First-principles data

## titanium diboride (P6/mmm, no. 191), O at a vacancy trap on the Ti sublattice, nearest neighbors of O: 2 B
r²SCAN results
remark: not checked against measurements
vacancy trapping energy of interstitial oxygen neglecting zero-point energy (positive when trapping is favorable): 1.98 eV
binding energy E_b between the vacancy and the O interstitial (zero-point vibrations included, positive if binding is favourable): 2.01 eV